Compound, Space group, Case, Method, Remark, Result
AgSeF5, Cc, "neutral Se-on-Ag antisite, 28-atom cell", PBEsol+D3(BJ), -, net spin magnetization integrated over the cell 3 Bohr magnetons; maximum atom-resolved spin moment 1.646 Bohr magnetons
ScGa3Al2N6, P-4m2, "neutral Ga vacancy (site 1 of 2), 48-atom cell", r²SCAN, "doubtful: the cell, or its vacuum, may be too small for this result", net spin magnetization integrated over the cell 1 Bohr magnetons; maximum atom-resolved spin moment 0.399 Bohr magnetons
InN8Sc4Y3, P-4m2, "neutral Sc-site vacancy (V_Sc) (site 1 of 3), 32-atom cell", TASK, -, net spin magnetization integrated over the cell 2.907 Bohr magnetons; maximum atom-resolved spin moment 0.302 Bohr magnetons
beta-magnesium molybdate, -, "substitutional Ta impurity at the Mg site (Ta_Mg) (site 2 of 2), 1 in 4", r²SCAN, -, net spin magnetization integrated over the cell 3 Bohr magnetons
FrTlCl3, R-3, "Ba substituting for Fr, 1 in 6", PBEsol, "doubtful: the moment doesn't fit the electron count, so bands are partly filled on this k-mesh", net spin magnetization integrated over the cell 0.556 Bohr magnetons; maximum atom-resolved spin moment 0.134 Bohr magnetons
fluorite calcium fluoride, -, "substitutional Ru impurity at the Ca site (Ru_Ca), 1 in 8", r²SCAN, -, net spin magnetization integrated over the cell 4 Bohr magnetons; maximum atom-resolved spin moment 3.319 Bohr magnetons
Al4AsPSb2, R3m, "neutral Sb-site vacancy (V_Sb) (site 1 of 2), 32-atom cell", HSE06, doubtful, net spin magnetization integrated over the cell 0.500 Bohr magnetons; maximum atom-resolved spin moment 0.040 Bohr magnetons
S4SnV, Imma, "neutral vanadium-site vacancy (v_V), 36-atom cell", r²SCAN, -, net spin magnetization integrated over the cell 0.998 Bohr magnetons; maximum atom-resolved spin moment 0.916 Bohr magnetons
O4SbSc, I41md, "neutral Sc-site vacancy (V_Sc), 24-atom cell", vdW-DF-cx, -, net spin magnetization integrated over the cell 2.985 Bohr magnetons; maximum atom-resolved spin moment 0.744 Bohr magnetons
RbNa2TaSe4, I-42m, "Br substituting for Se, 1 in 16", HISS, doubtful, net spin magnetization integrated over the cell 1 Bohr magnetons
hexagonal barium titanium oxide, P63/mmc, "substitutional vanadium impurity at the Ti site (site 1 of 2), 1 in 6", MVS, -, net spin magnetization integrated over the cell 1.022 Bohr magnetons; maximum atom-resolved spin moment 0.928 Bohr magnetons
O3SrTc, C2/m, "substitutional Bi impurity at the Tc site (Bi_Tc), 1 in 6", r2SCAN+D3(BJ), -, net spin magnetization integrated over the cell 0.000 Bohr magnetons; maximum atom-resolved spin moment 0.222 Bohr magnetons
La3O9ScY2, Cm, "substitutional Ti impurity at the Y site (Ti_Y) (site 2 of 2), 1 in 4", r²SCAN, -, net spin magnetization integrated over the cell 1 Bohr magnetons; maximum atom-resolved spin moment 0.445 Bohr magnetons
In4SSeTe2, R3m, "substitutional Bi impurity at the Te site (Bi_Te) (site 1 of 2), 1 in 8", r2SCAN+D3(BJ), "doubtful: the moment doesn't fit the electron count, so bands are partly filled on this k-mesh", net spin magnetization integrated over the cell 0.556 Bohr magnetons; maximum atom-resolved spin moment 0.188 Bohr magnetons
Mg3Se4Te2Zn3, P3m1, "substitutional As impurity at the Te site (As_Te) (site 1 of 2), 1 in 6", LDA, doubtful, net spin magnetization integrated over the cell 0.336 Bohr magnetons; maximum atom-resolved spin moment 0.114 Bohr magnetons
Ge4SSe2Te, -, "substitutional P impurity at the Se site (P_Se) (site 1 of 2) in a sheet, 1 in 8", PBEsol, doubtful, net spin magnetization integrated over the cell 0.386 Bohr magnetons; maximum atom-resolved spin moment 0.034 Bohr magnetons
Bi2Ge3O9, P63/m, "substitutional Mn impurity at the Bi site (Mn_Bi), 1 in 4", WC, -, net spin magnetization integrated over the cell 4 Bohr magnetons; maximum atom-resolved spin moment 3.475 Bohr magnetons
AlCaF6In, P312, "neutral interstitial H (H_i), 27-atom cell", LDA, -, net spin magnetization integrated over the cell 1 Bohr magnetons; maximum atom-resolved spin moment 0.328 Bohr magnetons
M'-yttrium tantalate, -, "substitutional N impurity at the O site (N_O) (3-fold site), 12.5% N", PBEsol, -, net spin magnetization integrated over the cell 1 Bohr magnetons; maximum atom-resolved spin moment 0.480 Bohr magnetons
Co7Ir, Fm-3m, "neutral Ir antisite on the Co site (Ir_Co) (next to 12 Co), 32-atom cell", r²SCAN, doubtful, net spin magnetization integrated over the cell 56.72 Bohr magnetons
magnesium tetraphosphide, P21/c, "substitutional Sn impurity at the P site (Sn_P) (4-fold site), 1 in 32", PBEsol, -, net spin magnetization integrated over the cell 0.926 Bohr magnetons; maximum atom-resolved spin moment 0.150 Bohr magnetons
B2O6PtSr, R-3, "substitutional Ge impurity at the B site (Ge_B), 1 in 8", r²SCAN, -, net spin magnetization integrated over the cell 1 Bohr magnetons; maximum atom-resolved spin moment 0.630 Bohr magnetons
MgO4SiZn, C2/m, "substitutional In impurity at the Si site (In_Si), 1 in 4", r2SCAN+D3(BJ), -, net spin magnetization integrated over the cell 1 Bohr magnetons; maximum atom-resolved spin moment 0.272 Bohr magnetons
Ca3LiO6Sb, R-3c, "substitutional Sn impurity at the Sb site (Sn_Sb), 1 in 4", v2-sregTM, -, net spin magnetization integrated over the cell 1 Bohr magnetons; maximum atom-resolved spin moment 0.072 Bohr magnetons
HgTe, P3221, "Co substituting for Hg, 1 in 12", B1WC, -, net spin magnetization integrated over the cell 3 Bohr magnetons; maximum atom-resolved spin moment 2.412 Bohr magnetons
MgMn2Rh3, P4/mmm, "neutral Rh antisite on the Mn site (Rh_Mn), 24-atom cell", HSE06, doubtful, net spin magnetization integrated over the cell 34.28 Bohr magnetons
elpasolite-type F6FeK2Li, -, "neutral F interstitial (F_i), 30-atom cell", r²SCAN, -, net spin magnetization integrated over the cell 14 Bohr magnetons; maximum atom-resolved spin moment 4.130 Bohr magnetons
tetragonal scheelite bismuth orthovanadate, -, "substitutional W impurity at the vanadium site (W_V), 1 in 4", r²SCAN, -, net spin magnetization integrated over the cell 1 Bohr magnetons; maximum atom-resolved spin moment 0.368 Bohr magnetons
MgNb2O8Zr, C2, "neutral Mg antisite on the Nb site (Mg_Nb) (site 2 of 2), 24-atom cell", PBEsol, -, net spin magnetization integrated over the cell 3 Bohr magnetons; maximum atom-resolved spin moment 0.573 Bohr magnetons
GeNaO5Sb, C2/c, "substitutional N impurity at the O site (N_O) (site 2 of 3), 1 in 20", r²SCAN, -, net spin magnetization integrated over the cell 1 Bohr magnetons; maximum atom-resolved spin moment 0.682 Bohr magnetons
F2NiS6, C2/m, "substitutional O impurity at the F site (O_F), 1 in 8", r²SCAN, -, net spin magnetization integrated over the cell 1 Bohr magnetons; maximum atom-resolved spin moment 0.539 Bohr magnetons
Mg2Co3CuO8, R3m, "Ir substituting for Co, 1 in 6", vdW-DF-C09, "doubtful: the moment doesn't fit the electron count, so bands are partly filled on this k-mesh", net spin magnetization integrated over the cell 3.021 Bohr magnetons; maximum atom-resolved spin moment 0.380 Bohr magnetons